[hybrid DFT (HSE06)] alpha-quartz SiO2 [P3221], As on Si's site next to Ge on Si's site, charge 0, spin 1/2, about C1 symmetry, nucleus: O with 1 Si at 1.63 Å and 1 As at 1.81 Å, 1.81 Å from the atom with the most spin (remark: this charge is never the stable one): net p spin on the atom (in its PAW sphere) = 0.207 electrons